Calculated properties

## orthorhombic ordered Ta$_{0.5}$Nb$_{0.5}$(010) slab [Cmmm], slab thickness = 18.6 Å
DFT (r2SCAN) results
density of states within about 0.2 eV of the Fermi level: 1.207 states/eV per atom

## orthorhombic CoIP [Pca2$_1$], sheet, 2 layers thick
DFT (LDA) results
density of states within about 0.2 eV of the Fermi level: 0.605 states/eV per atom

## WMo, (001) film, about 9 Å thick ({110} on the underlying cubic axes)
DFT (PBE) results
density of states within about 0.2 eV of the Fermi level: 0.831 states/eV per atom

## tetragonal C$_5$TaZr$_4$(110) slab [I4/mmm], slab thickness = 9.2 Å
DFT (PBEsol) results
density of states within about 0.2 eV of the Fermi level: 0.200 states/eV per atom

## hexagonal AgCo(11-20) slab [P-6m2], slab thickness = 9.3 Å
DFT (PBEsol) results
density of states within about 0.2 eV of the Fermi level: 1.193 states/eV per atom
spin polarisation near the Fermi level: -70.51 %
largest spin moment on one atom: 1.857 μB

## MoAlB MAB phase [Cmcm], (001) surface, 7.7 Å film
DFT (PBEsol) results
density of states within about 0.2 eV of the Fermi level: 0.502 states/eV per atom

## tetragonal CN$_2$Zr$_3$ [I4/mmm]
DFT (r2SCAN) results
density of states within about 0.2 eV of the Fermi level: 0.247 states/eV per atom

## monoclinic HfSe$_4$Ta [C2/m], sheet, 2 layers thick
DFT (LDA) results
density of states within about 0.2 eV of the Fermi level: 0.348 states/eV per atom